First-principles data

r²SCAN+U gives orthorhombic Ca<sub>2</sub>Cr<sub>2</sub>O<sub>5</sub> (space group Ima2) a per-atom electron population of the occupied Cr(3d) states of 4.1, a Cr 3d-band center vs. VBM (occupied states) of -2.90 eV, a per-atom electron population of the occupied O(2p) states of 5.2 and an O 2p-band center vs. VBM (occupied states) of -3.87 eV.

DFT-r2SCAN predicts that Ba3CrS5 (space group P63/mcm) has a per-atom electron population of the occupied Ba(5p) states of 6.0, a centroid of the occupied Ba 5p PDOS (E<sub>F</sub> = 0) of -13.11 eV, a per-atom electron population of the occupied Cr(3d) states of 4.7, a centroid of the occupied Cr 3d PDOS (E<sub>F</sub> = 0) of -2.87 eV, a per-atom electron population of the occupied S(3p) states of 5.1 and a centroid of the occupied S 3p PDOS (E<sub>F</sub> = 0) of -2.73 eV.

r²SCAN+U gives trigonal CsNpVBr<sub>6</sub> (space group P312) a per-atom electron population of the occupied Cs(5p) states of 6.0, a Cs 5p-band center vs. VBM (occupied states) of -8.08 eV, a per-atom electron population of the occupied Np(6d) states of 1.7, a per-atom electron population of the occupied Np(5f) states of 4.2, a Np 5f-band center vs. VBM (occupied states) of -0.45 eV and a per-atom electron population of the occupied V(3d) states of 3.6.

DFT-r2SCAN gives monoclinic SrNiIO6 (space group C2, No. 5) a per-atom electron population of the occupied Ni(3d) states of 8.1, a Ni 3d-band center vs. VBM (occupied states) of -2.54 eV, a per-atom electron population of the occupied I(5p) states of 1.4, an I 5p-band center vs. VBM (occupied states) of -7.08 eV, a per-atom electron population of the occupied O(2p) states of 5.0 and an O 2p-band center vs. VBM (occupied states) of -3.47 eV.

DFT-r2SCAN gives rhombohedral Ga<sub>6</sub>Ge<sub>5</sub> (space group R-3c) a per-atom electron population of the occupied Ga(4s) states of 1.1, a centroid of the occupied Ga 4s PDOS (E<sub>F</sub> = 0) of -6.25 eV, a per-atom electron population of the occupied Ga(4p) states of 1.8, a centroid of the occupied Ga 4p PDOS (E<sub>F</sub> = 0) of -4.33 eV, a per-atom electron population of the occupied Ge(4s) states of 1.3 and a centroid of the occupied Ge 4s PDOS (E<sub>F</sub> = 0) of -8.45 eV.

DFT-r2SCAN gives tetragonal LiThPdGe<sub>2</sub> (space group I-4m2) a per-atom electron population of the occupied Th(6d) states of 2.8, a centroid of the occupied Th 6d PDOS (E<sub>F</sub> = 0) of -2.46 eV, a per-atom electron population of the occupied Th(5f) states of 0.5, a centroid of the occupied Th 5f PDOS (E<sub>F</sub> = 0) of -1.72 eV, a per-atom electron population of the occupied Pd(4d) states of 9.2 and a centroid of the occupied Pd 4d PDOS (E<sub>F</sub> = 0) of -3.51 eV.

r²SCAN+rVV10 predicts that monoclinic Pd<sub>3</sub>IrTe<sub>8</sub> (space group C2/m) has a per-atom electron population of the occupied Te(5p) states of 4.1 and a centroid of the occupied Te 5p PDOS (E<sub>F</sub> = 0) of -3.49 eV.

DFT-r2SCAN predicts that orthorhombic Sc<sub>3</sub>InO (space group Imma) has a per-atom electron population of the occupied O(2p) states of 4.9 and a centroid of the occupied O 2p PDOS (E<sub>F</sub> = 0) of -6.82 eV.

r²SCAN+rVV10 predicts that C15H11F3N2O2Pd (space group Cc) has a per-atom electron population of the occupied C(2p) states of 2.7, a C 2p-band center vs. VBM (occupied states) of -5.27 eV, a per-atom electron population of the occupied O(2p) states of 4.7, an O 2p-band center vs. VBM (occupied states) of -3.67 eV, a per-atom electron population of the occupied F(2p) states of 5.1 and a F 2p-band center vs. VBM (occupied states) of -6.57 eV.

r²SCAN+rVV10 gives monoclinic CuAuBr<sub>4</sub> (space group C2/c) a per-atom electron population of the occupied Cu(3d) states of 9.7, a Cu 3d-band center vs. VBM (occupied states) of -1.02 eV, a per-atom electron population of the occupied Au(5d) states of 9.3, an Au 5d-band center vs. VBM (occupied states) of -4.39 eV, a per-atom electron population of the occupied Br(4p) states of 5.3 and a Br 4p-band center vs. VBM (occupied states) of -2.94 eV.

DFT-r2SCAN gives monoclinic Sc<sub>4</sub>Cu<sub>2</sub>In<sub>5</sub> (space group P2/m) a per-atom electron population of the occupied In(5p) states of 2.3 and a centroid of the occupied In 5p PDOS (E<sub>F</sub> = 0) of -2.70 eV.

DFT-r2SCAN gives La3PdC (space group C2/m) a per-atom electron population of the occupied La(5d) states of 2.1, a centroid of the occupied La 5d PDOS (E<sub>F</sub> = 0) of -1.78 eV, a per-atom electron population of the occupied La(4f) states of 0.2, a centroid of the occupied La 4f PDOS (E<sub>F</sub> = 0) of -1.74 eV, a per-atom electron population of the occupied Pd(4d) states of 9.2 and a centroid of the occupied Pd 4d PDOS (E<sub>F</sub> = 0) of -3.30 eV.

DFT-r2SCAN gives orthorhombic YRh<sub>4</sub>Ge<sub>2</sub> (space group Pnma) a per-atom electron population of the occupied Ge(4p) states of 2.7 and a centroid of the occupied Ge 4p PDOS (E<sub>F</sub> = 0) of -4.22 eV.

r²SCAN+rVV10 gives triclinic YS<sub>2</sub>Cl<sub>2</sub> (space group P-1) a per-atom electron population of the occupied Y(4d) states of 1.7, a per-atom electron population of the occupied S(3p) states of 4.2, a per-atom electron population of the occupied Cl(3p) states of 5.4 and a Cl 3p-band center vs. VBM (occupied states) of -2.54 eV.

DFT-r2SCAN predicts that Tl6PoO6 (space group R-3) has a per-atom electron population of the occupied Tl(6s) states of 1.7, a Tl 6s-band center vs. VBM (occupied states) of -3.50 eV, a per-atom electron population of the occupied Tl(6p) states of 0.8, a Tl 6p-band center vs. VBM (occupied states) of -2.81 eV, a per-atom electron population of the occupied Po(6p) states of 1.4 and a Po 6p-band center vs. VBM (occupied states) of -4.65 eV.

DFT-r2SCAN predicts that orthorhombic CuGeF<sub>5</sub> (space group Immm) has a per-atom electron population of the occupied F(2p) states of 5.4 and a F 2p-band center vs. VBM (occupied states) of -7.02 eV.

DFT-r2SCAN predicts that Ba2Au6ZnBi (space group C2/m) has a per-atom electron population of the occupied Ba(5p) states of 6.0, a centroid of the occupied Ba 5p PDOS (E<sub>F</sub> = 0) of -13.99 eV, a per-atom electron population of the occupied Au(5d) states of 9.8, a centroid of the occupied Au 5d PDOS (E<sub>F</sub> = 0) of -4.49 eV, a per-atom electron population of the occupied Zn(3d) states of 10 and a centroid of the occupied Zn 3d PDOS (E<sub>F</sub> = 0) of -7.58 eV.

r²SCAN+rVV10 predicts that monoclinic TiNbSe<sub>4</sub> (space group C2/m) has a per-atom electron population of the occupied Ti(3d) states of 2.7, a centroid of the occupied Ti 3d PDOS (E<sub>F</sub> = 0) of -2.96 eV, a per-atom electron population of the occupied Nb(4d) states of 4.0, a per-atom electron population of the occupied Se(4p) states of 4.4 and a centroid of the occupied Se 4p PDOS (E<sub>F</sub> = 0) of -3.32 eV.

r²SCAN+rVV10 predicts that orthorhombic AlTa<sub>3</sub>Te<sub>6</sub> (space group Pnma) has a per-atom electron population of the occupied Al(3p) states of 2.2, a per-atom electron population of the occupied Ta(5d) states of 4.1, a centroid of the occupied Ta 5d PDOS (E<sub>F</sub> = 0) of -2.27 eV, a per-atom electron population of the occupied Te(5s) states of 1.8, a centroid of the occupied Te 5s PDOS (E<sub>F</sub> = 0) of -11.21 eV and a per-atom electron population of the occupied Te(5p) states of 4.2.

r²SCAN+rVV10 gives monoclinic Cs<sub>3</sub>LaBi<sub>2</sub>Se<sub>6</sub> (space group C2/m) a per-atom electron population of the occupied Cs(5p) states of 6.0, a Cs 5p-band center vs. VBM (occupied states) of -8.15 eV, a per-atom electron population of the occupied La(5d) states of 1.7, a per-atom electron population of the occupied La(4f) states of 0.2, a La 4f-band center vs. VBM (occupied states) of -0.69 eV and a per-atom electron population of the occupied Bi(6s) states of 2.0.

DFT-r2SCAN gives tetragonal YRuPtSi<sub>2</sub> (space group I-4m2) a per-atom electron population of the occupied Y(4d) states of 2.1, a centroid of the occupied Y 4d PDOS (E<sub>F</sub> = 0) of -3.04 eV, a per-atom electron population of the occupied Ru(4d) states of 7.5, a centroid of the occupied Ru 4d PDOS (E<sub>F</sub> = 0) of -2.82 eV, a per-atom electron population of the occupied Pt(5d) states of 8.9 and a centroid of the occupied Pt 5d PDOS (E<sub>F</sub> = 0) of -4.88 eV.

DFT-r2SCAN predicts that Mn5Rh (space group Amm2) has a per-atom electron population of the occupied Mn(3d) states of 5.6, a centroid of the occupied Mn 3d PDOS (E<sub>F</sub> = 0) of -3.32 eV, a per-atom electron population of the occupied Rh(4d) states of 8.5 and a centroid of the occupied Rh 4d PDOS (E<sub>F</sub> = 0) of -2.82 eV.

DFT-r2SCAN gives tetragonal CaLa<sub>2</sub>Zn (space group P4/mmm) a per-atom electron population of the occupied La(5d) states of 2.6, a centroid of the occupied La 5d PDOS (E<sub>F</sub> = 0) of -1.23 eV, a per-atom electron population of the occupied La(4f) states of 0.1, a centroid of the occupied La 4f PDOS (E<sub>F</sub> = 0) of -0.85 eV, a per-atom electron population of the occupied Zn(3d) states of 9.9 and a centroid of the occupied Zn 3d PDOS (E<sub>F</sub> = 0) of -7.21 eV.

r²SCAN+rVV10 predicts that monoclinic ScVTe<sub>2</sub>O<sub>8</sub> (space group P2<sub>1</sub>/c) has a per-atom electron population of the occupied Sc(3d) states of 1.1, a Sc 3d-band center vs. VBM (occupied states) of -2.91 eV, a per-atom electron population of the occupied V(3d) states of 2.9, a V 3d-band center vs. VBM (occupied states) of -3.21 eV, a per-atom electron population of the occupied Te(5s) states of 1.4 and a Te 5s-band center vs. VBM (occupied states) of -7.83 eV.

DFT-r2SCAN gives rhombohedral Sc<sub>4</sub>RuIr<sub>2</sub>Sn (space group R-3m) a per-atom electron population of the occupied Sn(5s) states of 1.4, a centroid of the occupied Sn 5s PDOS (E<sub>F</sub> = 0) of -8.36 eV, a per-atom electron population of the occupied Sn(5p) states of 3.1 and a centroid of the occupied Sn 5p PDOS (E<sub>F</sub> = 0) of -3.31 eV.

DFT-r2SCAN gives BaAu2Ge2 (space group I4/mmm) a per-atom electron population of the occupied Ge(4p) states of 3.0 and a centroid of the occupied Ge 4p PDOS (E<sub>F</sub> = 0) of -3.09 eV.

DFT-r2SCAN predicts that HfTi2AlN (space group P4/mmm) has a per-atom electron population of the occupied N(2p) states of 4.1 and a centroid of the occupied N 2p PDOS (E<sub>F</sub> = 0) of -5.54 eV.

DFT-r2SCAN gives monoclinic Pd<sub>3</sub>Au<sub>2</sub> (space group P2<sub>1</sub>/m) a per-atom electron population of the occupied Pd(4d) states of 9.4, a centroid of the occupied Pd 4d PDOS (E<sub>F</sub> = 0) of -2.01 eV, a per-atom electron population of the occupied Au(5d) states of 9.7 and a centroid of the occupied Au 5d PDOS (E<sub>F</sub> = 0) of -3.80 eV.

DFT-r2SCAN predicts that tetragonal TiV<sub>4</sub>Mn<sub>5</sub> (space group P4/mmm) has a per-atom electron population of the occupied Ti(3d) states of 2.9, a centroid of the occupied Ti 3d PDOS (E<sub>F</sub> = 0) of -1.81 eV, a per-atom electron population of the occupied V(3d) states of 3.9, a centroid of the occupied V 3d PDOS (E<sub>F</sub> = 0) of -1.99 eV, a per-atom electron population of the occupied Mn(3d) states of 5.9 and a centroid of the occupied Mn 3d PDOS (E<sub>F</sub> = 0) of -2.33 eV.

DFT-r2SCAN predicts that IrCu3Zn4 (space group Pmma) has a per-atom electron population of the occupied Ir(5d) states of 8.6, a centroid of the occupied Ir 5d PDOS (E<sub>F</sub> = 0) of -2.74 eV, a per-atom electron population of the occupied Cu(3d) states of 9.8, a centroid of the occupied Cu 3d PDOS (E<sub>F</sub> = 0) of -3.41 eV, a per-atom electron population of the occupied Zn(3d) states of 10 and a centroid of the occupied Zn 3d PDOS (E<sub>F</sub> = 0) of -7.68 eV.

r²SCAN+rVV10 predicts that monoclinic RbEuGeS<sub>4</sub> (space group P2<sub>1</sub>) has a per-atom electron population of the occupied Rb(4p) states of 6.0, a centroid of the occupied Rb 4p PDOS (E<sub>F</sub> = 0) of -10.01 eV, a per-atom electron population of the occupied Eu(5d) states of 1.7, a per-atom electron population of the occupied Eu(4f) states of 6.4, a centroid of the occupied Eu 4f PDOS (E<sub>F</sub> = 0) of -1.06 eV and a per-atom electron population of the occupied Ge(4s) states of 1.1.

r²SCAN+rVV10 gives monoclinic Cs<sub>3</sub>GeTe<sub>3</sub> (space group C2/c) a per-atom electron population of the occupied Cs(5p) states of 6.0, a Cs 5p-band center vs. VBM (occupied states) of -8.39 eV, a per-atom electron population of the occupied Ge(4s) states of 1.4, a Ge 4s-band center vs. VBM (occupied states) of -8.50 eV, a per-atom electron population of the occupied Ge(4p) states of 2.5 and a per-atom electron population of the occupied Te(5s) states of 1.8.